DFT results

compound; space group; method; ΔHf [eV/atom]
AuCuLa2; Amm2; r2SCAN; -0.52
B9Li4S9; P-1; r2SCAN; -0.78
Cd2H2O3; P-3m1; r2SCAN+rVV10; -1.19
As4CrV2; C2/m; r2SCAN; -0.37